NiBr2 (P-3m1), started as octahedral (1T) by r2SCAN => magnetization M 0.7 Bohr magnetons per atom
magnesium cobalt chromium oxide (MgCoCrO₄) (Pnma, No. 62) by r2SCAN => magnetization M 0.4 Bohr magnetons per atom
ordered ReS₁.₅Te₀.₅ (P3m1) by PBEsol => magnetization M 0.0 Bohr magnetons per atom
Cu<sub>2</sub>As<sub>2</sub>O<sub>7</sub> (C2, #5) by PBE (remark: not the ground state) => magnetization M 0.2 Bohr magnetons per atom
KScRu<sub>2</sub>O<sub>6</sub> (Amm2, #38) by r2SCAN => magnetization M 0.4 Bohr magnetons per atom
MnFePtNi (Pmmm, #47), uniaxially strained by +0.8% along [100] by r2SCAN => magnetization M 2.0 Bohr magnetons per atom
Fe<sub>2</sub>PtPd (I4/mmm, #139) by PBE => magnetization M 1.7 Bohr magnetons per atom
spinel CoGa<sub>2</sub>O<sub>4</sub> by r2SCAN (remark: not the ground state) => magnetization M 0.4 Bohr magnetons per atom
BaCoF<sub>4</sub> (Cmc2<sub>1</sub>, #36) by r2SCAN => magnetization M 0.5 Bohr magnetons per atom
gamma′-AlCo<sub>3</sub> by PBE => magnetization M 1.0 Bohr magnetons per atom
Mn (Im-3m) by revPBE (remark: not the ground state) => magnetization M 0.9 Bohr magnetons per atom
MnFe (Pm-3m, #221), +3% uniaxial deformation along [111], cell otherwise fixed by LDA => magnetization M 1.5 Bohr magnetons per atom